Simulation summary

Calculations on a Co-on-Si substitution in sinoite (Si₂N₂O) (charge 0, spin 5/2, about C1 symmetry, nucleus: Co with 1 O at 1.78 Å and 3 N at 1.81 to 1.84 Å, part of the defect and with the most spin) with r2SCAN on HSE06 geometries yield a net unpaired spin inside the atomic Voronoi polyhedron of 3.083 electrons.
Calculations on the gas-phase dissociative electron attachment e⁻ + Ge(hmds)(OH) → Ge(hmds) + OH⁻ (hmds: bis(trimethylsilyl)amido) with ωB97M-V//ωB97X-D3(BJ) (remark: not checked against measurements) yield a thermochemical threshold at 0 K of 2.67 eV.
With HSE06 on r2SCAN geometries, we obtain for an In atom (neighbours O at 2.07, 2.09, 2.17, 2.18 and 2.30 Å; nearest metal In at 3.14 Å; 5.12 Å from the defect) at an O vacancy with one H 3.3 Å away (charge 0; as H on metal; the missing O was bonded to 3 In; the metals nearest to the vacant site are In at 1.6 Å, In at 2.1 Å, In at 2.4 Å, In at 3.1 Å and In at 3.8 Å) in amorphous In2O3 (remark: a learned potential made the glass; this form is never the stable one in HSE06) a local s spin magnetization inside the PAW sphere of 0.004 electrons, a p-electron spin moment of the atom within its PAW sphere of 0.002 electrons and a d-projected spin population within the atomic PAW sphere of 0.001 electrons.
Calculations on a near-interface interstitial H atom in the Al₂O₃-on-Al₀.₂₅Ga₀.₇₅N(0001) stack (4.6 Å from interface 2 into the amorphous Al₂O₃, N-polar (0001̄) Al₀.₂₅Ga₀.₇₅N/Al₂O₃, 1 O neighbours in charge state +1, 2 Al in charge state -1, Fermi level at the valence-band maximum of Al₀.₂₅Ga₀.₇₅N, referenced to H₂ molecules) with HISS (remark: one site in one model; not checked against measurements) yield a formation energy for a defect charge of 0 of 2.50 eV and a formation energy for a defect charge of -1 of 4.36 eV.
With DD-PBE0 on r2SCAN geometries, we obtain for an excess Ag atom in non-crystalline Si₄O₅N₂ (total cell charge 0, mean over cells of the lowest-energy site) (remark: not checked against measurements; a learned potential made the glass; charge or spin leaves the guest in some cells) an incorporation energy relative to an isolated Ag atom of -0.63 eV.
Calculations on the reaction In(CH3)3(g) + H* → In(CH3)2* + CH4(g) (exchange with a surface group; the molecule's C atom bonds to the surface group's H atom, and the rest of the molecule stays on the surface) at a surface N atom on InN(0001̄):H (3/4 ML H, 1.30 nm² supercell) with HSE06-D3(BJ)//r2SCAN+rVV10 (remark: not checked against measurements) yield an Ea (relative to the adsorbed state) of 1.57 eV, a transition-state energy relative to the separated reactants of -0.45 eV and an energy barrier of the reverse surface reaction, from adsorbed products of 0.59 eV.
With r2SCAN, we obtain for one oxygen atom introduced into the amorphous Ti₄₂C₁₇N₄₁ structure (over-cell mean, most stable site occupation 0.5 in equilibrium with triplet O₂ treated as an ideal gas) (remark: not checked against measurements; a most stable site has a host atom moved to another place, and a lower one may have been missed; a cell of the glass isn't fully settled; a learned potential made the glass) a lg(p_gas/bar) at 25 °C of -130.0, a lg(p_gas/bar) at 100 °C of -102.0 and a lg(p_gas/bar) at 400 °C of -52.4.
Calculations on a C atom (bonded to 3 H and N; C-N 1.48 Å) of intact adsorbed Hf(NEtMe)4 on F-covered α-cristobalite SiO₂(101) (F coverage = 4.9 nm⁻²) (coverage = 0.61/nm2) with PBEsol ΔSCF on r2SCAN+rVV10 geometries (remark: its lab check passed, but had no case like this) yield a C 1s core ionization energy (relative to the vacuum level of the surface with no adsorbate, calibrated using one experimental peak) of 291.50 eV.
With r2SCAN+rVV10, we obtain for a surface Zr atom (bonded to 6 O and H; 1.1 Å below the adsorbate-free surface's top heavy atom) beside intact adsorbed SiH2(NEt2)2 on clean (1̄11) face of ZrO₂ in the monoclinic phase (coverage = 0.75/nm2) a shortest Zr–O bond of 2.03 Å, a distance from Zr to its farthest bonded O neighbor of 2.26 Å and a zirconium–hydrogen bond length of 2.27 Å.
Calculations on interstitial Sb in amorphous BN with sp²-hybridized bonding (EF at midgap) with DD-PBE0 on r2SCAN geometries (remark: not checked against measurements; the glass is a bond-switching model; the guest binds to a flaw of the glass in some cells) yield a most stable charge state of 0.00 e.
Calculations on the aqueous cleavage of the Si-H bond of Si-H at a corner of a ten-atom cage cut from silicon and capped with H, as on a (111) face (a cluster model of silicon) by water (helped by NH3) (associative pathway, 3 additional explicit waters, etchant concentration 1 mol/L) with PBE0-D3(BJ)/SMD//B3LYP-D4 (remark: this method missed its lab check; the change with temperature is unreliable) yield a log10 of the reaction rate per bond in 1/s from the Eyring equation at 80 °C with 1 M etchant of -4.4.
Calculations on the band of the rock of CH2 bonded to two C (mixed with the twist of CH2 bonded to C and Ir; bend of CH bonded to two C and Ru; the higher in wavenumber of 2 such; one mode per cell) at the reacting site after the step Ru(EtCp)2 → C14H17Ru* + H* (Ru(EtCp)2 dissociates at a C-H bond of an ethyl's CH3) on iridium(111) carrying a quarter monolayer of oxygen in fcc hollows, (2×2) (computational cell 1.0 nm² in area) with r2SCAN+rVV10 (remark: not checked against measurements; the product may have lower forms) yield an IR band intensity per simulation cell (electric field along the surface normal) of 0.6 km/mol.
Calculations on N in an interstitial position in 3C-SiC (F4̄3m, no. 216) (spin magnetic moments of 0 and 1 μB in charge states +1 and 0, respectively) with HISS (remark: the spin is unsure) yield a mass-weighted structural difference ΔQ = (Σ mi ΔR_i²)^½ between charge states +1 and 0 of 0.66 amu^½ Å and a ΔR_max between charge states +1 and 0 of 0.07 Å.
With B3LYP-D4/C-PCM, we obtain for the aqueous cleavage of the Si-H bond of SiH2(SiH3)-H (a cluster model of silicon) by acid hydrolysis with H3O⁺ (3 further explicit waters, etchant at 1 mol/L, direct path with no adduct) (remark: this method missed its lab check; probably too high, as the hydronium must stay beside the bond) an increase in Gibbs energy at 25 °C across the pair of points setting the barrier in ωB97M-V of 142.1 kJ mol⁻¹.
Calculations on a Re-on-Ga substitution in GaN (charge +1, spin 1/2, about Cs symmetry, nucleus: Ga with 4 N at 1.92 to 2.00 Å, 3.1 Å from the atom with the most spin, mean of 4 alike) with PBEsol on HSE06 geometries (remark: the isotropic part lacks core polarization) yield an A_iso(⁶⁹Ga) of 103 MHz and an axial hyperfine coupling constant b of ⁶⁹Ga (with A∥ = a + 2b) of 5.83 MHz.
With HSE06-D3(BJ)//r2SCAN+rVV10, we obtain for the etch step (*Ge)(*GeH)2GeH + N2O(g) → (*Ge)(*GeH)GeH-O-*GeH + N2(g) (N2O inserting O into the Ge-Ge chain bond) on H-terminated Ge(110) (one H per surface Ge atom) (simulation box with 1.36 nm² in-plane area) (remark: not checked against measurements) an E_ads of the reactant (negative if bound) of -0.14 eV and an E_rxn (non-interacting products minus non-interacting reactants) of -2.32 eV.
With r2SCAN+rVV10, we obtain for an adjacent Nb-on-W and C-on-Se substitution pair in suspended monolayer 2H-WSe₂ (remark: a lower bound, as the guest's own compounds aren't counted; not checked against measurements) a formation energy when neutral (W-rich, with Nb from bcc Nb and C from graphite) of 1.40 eV and a formation energy when neutral (Se-rich, with Nb from bcc Nb and C from graphite) of 0.59 eV.
With optB88-vdW//rev-vdW-DF2, we obtain for the reaction NH* → H* + N* on Al-terminated D023-ZrAl3(110) (remark: the same calculation in rev-vdW-DF2 missed its lab check) a forward activation barrier from the adsorbed reactant of 1.43 eV.
Calculations on SiH₂CH₃* → CH₃* + SiH₂* on Pt(111) with r2SCAN+rVV10//rev-vdW-DF2 (remark: not checked against measurements) yield a ΔE of reaction with adsorbates at infinite separation of -0.65 eV.
With one-shot HSE06 on r2SCAN+rVV10 orbitals and geometries, we obtain for a free-standing (101)-oriented anatase TiO₂ film (I41/amd, 6 cation layers thick) (dopants in the middle layers: 1 Hf for Ti in a bare 2×1 cell of 39 Å²) (remark: not checked against measurements) a solution energy (taking up monoclinic HfO2 and giving off rutile TiO2) of 0.462 eV per Hf.
With r2SCAN on r2SCAN+rVV10 geometries, we obtain for a surface Cu atom (bonded to 9 Cu, and to N of the adsorbate; 0.2 Å above the adsorbate-free surface's top heavy atom) beside intact adsorbed SiH2(NEt2)2 on bare Cu(111) surface (coverage = 0.67/nm2) a ground-state QTAIM charge of Cu of 0.14 e and a q_Bader(Cu) with the core hole (hole charge included) of 0.64 e.
With r2SCAN, we obtain for an In atom (bonded to 5 O; 2.65 Å from the defect) at interstitial H (charge -1; as a hydroxyl; nearest metals Ga at 2.5 Å, In at 2.7 Å, In at 2.8 Å, In at 3.0 Å and Ga at 3.0 Å) in amorphous InGaZnO_x (In/Ga/Zn molar ratio 2/3/1) (remark: not checked against measurements; a learned potential made the glass; it may ionize in a larger cell; metals trap two of the electrons, and in HSE06 such forms are almost never as stable as charge +1; without the cell's charged background, about 0.2 eV higher per unit of positive charge; with the core hole its sign may differ) an initial-state In 1s core-level shift (CLS) from the mean In binding energy in the defect-free film of 0.36 eV and an initial-state indium 1s core-electron binding energy minus that of the same atom without the defect of 0.12 eV.
Calculations on a surface Ga atom (bonded to 3 As, and to N of the adsorbate; 0.1 Å above the adsorbate-free surface's top heavy atom) beside the adsorbed product of the step SiH3(NiPr2) → SiH3* + NiPr2* on clean GaAs(110) (coverage = 0.74/nm2) with PBEsol ΔSCF on r2SCAN+rVV10 geometries (remark: its lab check passed, but had no case like this; its calibration, in a metal, may not carry over; the product may have lower forms) yield a Ga 2p3/2 core ionization energy (relative to the vacuum level of the surface with no adsorbate, calibrated using one experimental peak) of 1121.46 eV.
Calculations on the reaction Co(EtCp)2* → Co(cyclo[C(CHCH3)CHCHCHCH])(EtCp)* + H* on Co(0001) with optB88-vdW//rev-vdW-DF2 (remark: this method puts whole depositions too far uphill; an adsorbate's ring lies on the surface, and has nearly left its metal) yield a ΔE of reaction with adsorbates at infinite separation of -0.67 eV.